Q: What does r²SCAN give for hexagonal intermetallic ZrMn₆GaSn₅ (P6̄m2, No. 187)?
A: The average volume per atom is 18.1 Å³/atom.

Q: What does r²SCAN give for CaV2O6 (C2/m)?
A: The average volume per atom is 12.3 Å³/atom.